Computed values

At the hybrid DFT (HSE06) level, an interstitial carbon atom in MgO (neutral defect with 2 unpaired electrons) shows an on-site spring constant k_min of carbon in the most compliant direction of 11.2 eV/Å², an on-site force constant of C along the intermediate principal axis of 11.2 eV/Å² and an on-site spring constant k_max of carbon in the direction of greatest stiffness of 64.8 eV/Å².
At the DFT (LDA) level, polar orthorhombic (Pca21) ZrO2 with S on 3.12% of the anion sites (Zr32O62S2 supercell, zero stress) (remark: not checked against measurements) shows a cell parameter a of 5.245 angstrom, a lattice constant b of 5.050 angstrom and a lattice parameter c of 5.039 angstrom.
According to DFT (r2SCAN), an O atom (bonded to 1 In, 2 Ga and 1 Zn; 2.61 Å from the defect) at interstitial H (charge -1; as H on metal; nearest metals Zn at 1.7 Å, In at 1.9 Å, Zn at 2.4 Å, In at 3.1 Å and Ga at 3.5 Å) in non-crystalline InGaZnO4 (remark: such values missed their lab check; a learned potential made the glass; usually not the lowest form at this charge; the sign means little, as η is near 1) has a C_Q (e²qQ/h) of ¹⁷O of -2.44 MHz and a η (EFG) of 0.99.
At the rev-vdW-DF2 level, the reaction cyclo[CCHCH(O)CHCH]* → cyclo[CCCH(O)CHCH]* + H* on Ir(211) (remark: this method missed its lab check) shows an activation energy from the adsorbed reactant of 0.69 eV.
According to harmonic transition-state theory on optB88-vdW//rev-vdW-DF2, the surface reaction AlH(CH3)2Cl* + RhCl2* ⟶ Al(CH3)2Cl* + RhHCl2* on the Al/Rh-terminated RhAl(110) slab (remark: the same calculation in rev-vdW-DF2 missed its lab check on barriers; a bond is so stretched that an adsorbate may be little more than its pieces; close to its periodic image, so may depend on the cell's size; only an estimate, as no saddle converged; further bonds break past the saddle) has a log₁₀(k1/s⁻¹), forward step, per site with θ = 1 for each adsorbed reactant, T = 200 °C of 5.6, a log₁₀(k1/s⁻¹), forward step, per site with θ = 1 for each adsorbed reactant, T = 300 °C of 6.9 and a log₁₀(k1/s⁻¹), forward step, per site with θ = 1 for each adsorbed reactant, T = 400 °C of 7.8.
According to PBEsol (partly with r²SCAN force constants) + T-matrix and Boltzmann transport, aluminum on the indium site in InP (neutral, defect concentration 1 × 10²⁰ cm⁻³) (remark: the same calculation in r2SCAN missed its lab check) has a κ_lat at 300 K with the defects modeled as pure mass disorder of 30.3 W/(m·K) and a κ_lat at 300 K with the defect modeled as a pure force-constant perturbation of 40.8 W/(m·K).
According to transition-state theory on RPBE//r²SCAN+rVV10, the etch step (*Ge)2(*GeCl)GeCl + NH3(g) → (*Ge)2(*GeCl)Ge(NH2) + HCl(g) (NH3 replacing Cl) on Ge(100)-(2×1), with one Cl on each dimer atom (1.28 nm² cell) (remark: r2SCAN+rVV10 missed its lab check on barriers; the products lie above the transition state; the saddle may be that of another motion) has a log10 of the forward rate per vacant site (s⁻¹) from the gas at a reactant partial pressure of 1 Torr and 25 °C of -12.8, a log10 of the forward rate per vacant site (s⁻¹) from the gas at a reactant partial pressure of 1 Torr and 250 °C of -6.6 and a log10 of the forward rate per vacant site (s⁻¹) from the gas at a reactant partial pressure of 1 Torr and 600 °C of -3.1.
At the r²SCAN+rVV10 level, a (0001) slab in vacuum with 6 cation layers cleaved from bulk wurtzite AlN (space group P6_3mc) (3 each of Cl⁻ and H⁺ adsorbed on the positive and negative surfaces, respectively, per 2×2 cell of 33 Å²) (remark: not checked against measurements) shows an effective coordination number (ECoN) of cation layer 1 from the positive polar face of 4.0, an effective coordination number (ECoN) of cation layer 2 from the positive polar face of 4.0, an effective coordination number (ECoN) of cation layer 3 from the positive polar face of 4.0, an effective coordination number (ECoN) of cation layer 4 from the positive polar face of 4.0, an effective coordination number (ECoN) of cation layer 5 from the positive polar face of 4.0 and an effective coordination number (ECoN) of cation layer 6 from the positive polar face of 3.9.
According to rev-vdW-DF2//r²SCAN+rVV10, the reaction AlMe3 → C3H8Al* + H* (by C-H scission; AlMe3 = trimethylaluminium) on clean (0001) surface of ruthenium (1.01 nm² surface unit cell) (remark: not checked against measurements; other bonds change too) has an adsorbed-product state energy with respect to the isolated reactants of -2.65 eV.
At the DFT (LDA) level, antipolar orthorhombic Pbca Hf0.5Zr0.5O2 with a cerium cation fraction of 12.5% (cell and ions relaxed to zero stress, single Hf14Zr14Ce4O64 SQS cell) shows a shortest cell edge in the pseudocubic setting of 5.029 angstrom, a middle pseudocubic lattice parameter of 5.072 angstrom and a longest pseudocubic axis of 5.226 angstrom.
At the B3LYP-D4/C-PCM level, the third transition state in the aqueous cleavage of the Si-O bond of Si(OH)2(O⁻)-OSiH3 (a cluster model of SiO2 in an alkali) by water (helped by H3PO4) (3 further explicit waters, etchant at 1 mol/L, associative path; at this point: H transfer) shows a length of the Si–O bond to the leaving group of 1.874 angstrom and a modulus of the imaginary frequency ωi of 590 cm⁻¹.
At the HSE06-D3(BJ)//r²SCAN+rVV10 with a CCSD(T) cluster correction level, the etch step (*O)Si(OH)3 + HF(g) → *OH + SiF(OH)3(g) (HF breaking the last Si-O back bond; once the site has reacted with 2 H2O) on low-cristobalite SiO2(101) carrying 4.9 single silanol (≡Si–OH) sites per nm² (1.63 nm² supercell) (remark: not checked against measurements) shows a reactant adsorption energy (negative if bound) of -0.69 eV, a ΔE_rxn with reactants and products at infinite separation of 0.40 eV, a reaction energy from separated reactants to adsorbed products of -0.79 eV and a desorption energy of the gas-phase product of 1.18 eV.
According to binary-encounter-Bethe (BEB) theory on Hartree-Fock orbitals with an ωB97M-V threshold, gaseous MoF2Cl3 (name: trichlorodifluoromolybdenum) (remark: not checked against measurements; its ionization threshold is unsure; Hartree-Fock's electronic state may differ from DFT's) has an electron-impact TICS at 100 eV of 13.9 Å², an electron-impact TICS at 200 eV of 11.5 Å², an electron-impact TICS at 500 eV of 6.97 Å² and an electron-impact TICS at 1000 eV of 4.29 Å².
According to DFT (r2SCAN), carbon on the titanium site in rutile TiO2 in No. 136 has a closest carbon–oxygen distance, charge state +4 of 1.30 angstrom, a displacement of C from the lattice site in charge state +4 of 1.11 angstrom, a closest carbon–oxygen distance, charge state 0 of 1.29 angstrom and a displacement of C from the lattice site in charge state 0 of 1.12 angstrom.
According to DFT (LDA), P21/c ZrO2 with 6.25% of the cations replaced by Cr, charge-balanced by O vacancies at 1.56% site concentration (cell and ions relaxed to zero stress, single Zr30Cr2O63 SQS cell) (remark: not checked against measurements) has a ΔE vs. Pca2_1 of -36.1 meV per formula unit.
At the ωB97M-V/SMD//B3LYP-D4 with no outer waters level, [Cu(C7H6N2)(OH)](aq) (linear, singlet, ligand bound by 1 ring N, protonated at ring N; ligand, in any protonation state: benzimidazole) shows a highest occupied MO energy of -8.828 eV, a LUMO eigenvalue (state may have diffuse character) of 0.860 eV, an implicit solvation energy of -102.0 kJ/mol and a magnitude of the dipole moment of 13.58 D.